First-principles data

Calculations on orthorhombic Sr2TaNO3 [Immm] (at 6 GPa) with r²SCAN (remark: doubtful) yield a conduction-band effective mass of 0.27 m_0.
With r²SCAN+rVV10, we obtain for rhombohedral HfNbZrS6 [R3] a bulk modulus B0 of 41 GPa.
With HSE06+D3, we obtain for C9H7N5 [P-1] (at 1.5 GPa) a theoretical minimum direct band gap of 4.648 eV.
With r²SCAN, we obtain for orthorhombic ordered Zr0.5Ti2.5N4 [Cmmm] (using the ZrTi5O8 cell parameters) an electronic density of states near the Fermi level (within about 0.4 eV) of 0.291 states/eV per atom.
With r²SCAN+D3(BJ), we obtain for triclinic C12H10CuN12 [P-1] (under biaxial strain of +1.5% in the (001) plane, other dimensions fixed) a mean NN distance of 1.169 Å, a shortest H–neighbor distance in the first coordination shell of 1.009 Å and a maximum first-shell H–neighbour separation r_max of 1.083 Å.
Calculations on Mn2HfWO8 [Cmmm] with MACE-MPA-0 (machine-learned potential) yield a lowest q = 0 optical phonon frequency ν_opt (minus sign if imaginary) of 52.76 cm^-1.
Calculations on monoclinic Ge6S5 [C2/m] with PET-OMat-S (machine-learned potential) yield a volume of 20.5 Å^3/atom.
With BEEF-vdW, we obtain for Ni3Sn4 [P-3m1] (on the lattice of Ge3Sn4) (remark: doubtful: the average over energy may be far from the value at the Fermi level itself, and can even change the other way) an electronic density of states near the Fermi level (within about 0.2 eV) of 0.633 states/eV per atom.